Computed values

K$_3$NaCu$_2$F$_9$ (space group P$\bar{3}$m1) was studied in r2SCAN shifted to the HSE06 gap, where its refractive index at 589 nm equals 1.57.

Within r2SCAN+rVV10 shifted to the HSE06 gap, Cs$_2$CuICl$_6$ (space group I4/mmm) is found to have a refractive index at 589 nm of 0.90.

V$_2$P$_3$O$_{10}$ (space group P2$_1$/m) was studied in r2SCAN+U shifted to the HSE06 gap, where its refractive index at 589 nm equals 1.57.

MnAu$_2$F$_8$ (space group P$\bar{1}$) was studied in r2SCAN+U+rVV10 shifted to the HSE06 gap, where its refractive index at 589 nm equals 1.35.

Within r2SCAN shifted to the HSE06 gap, RbOsO3 (space group P63/mmc) is found to have a refractive index at 589 nm of 3.28 and a birefringence at 589 nm of 3.791.

Rb3KCu2F9 (space group P-3m1) was studied in r2SCAN shifted to the HSE06 gap, where its refractive index at 589 nm equals 1.22.

Within r2SCAN+rVV10 shifted to the HSE06 gap, CsTlRuBr$_6$ (space group P312) is found to have a refractive index at 589 nm of 0.93.

Mn$_6$OF$_{11}$ (space group C2) was studied in r2SCAN+U shifted to the HSE06 gap, where its refractive index at 589 nm equals 1.88.